Simulation summary

When Fe2Co3PtNi2 in Pmm2 is calculated with r2SCAN meta-GGA, the ΔHf is -0.12 eV/atom.

We ran MACE-MPA-0 (machine-learned potential) on CrV2NbN4 in #160 and found that its C44 is 125.1 GPa, its polycrystalline Poisson's ratio ν (Hill average) is 0.337, its longitudinal sound speed in the polycrystalline material is 7.276 km s⁻¹, its speed of sound (shear waves, polycrystal) is 3.605 km s⁻¹ and its elastic Debye temperature θD is 576.3 K.